Rh3Ni4, (001) film, about 12 Å thick ({100} on the underlying cubic axes)
functional: HISS
remark: doubtful
work function φ: 4.5 eV

Co2PrB2 [I4/mmm], (101) slab, 6.6 Å slab
functional: DFT (PBEsol)
work function φ: 4.4 eV